At the TASK on r²SCAN geometries level, Sc-doped InAs (F-43m, 2.8×10²⁰ cm⁻³, 1.56% of In sites substituted) (neutral dopants in a periodic supercell, lattice constants fixed at the undoped r2SCAN+rVV10 values, without SOC) (remark: not checked against measurements) shows a second Sc d level from the bottom in the conduction band, centroid E − E_VBM of 2.73 eV, a second-lowest Sc d conduction-band level bottom above the VBM of 2.64 eV, a top of the second-lowest Sc d sub-band lying in the conduction band relative to the valence band maximum of 2.92 eV, an occupation of the second Sc d level from the bottom within the conduction band of 0.0 % and a fraction on the scandium atom of the second-lowest Sc d level in the conduction band of 40 %.